B3LYP-D4/C-PCM run on the second transition state in the aqueous cleavage of the Al-Sb bond of Al(OH)2(H2O)-SbH2 (a cluster model of AlSb) by OH⁻, 3 further explicit waters, etchant at 1 mol/L, hydrolysis; at this point: H transfer finished: Al-Sb distance (bond to the leaving group) = 4.291 Å, magnitude of the imaginary frequency = 1292 cm-1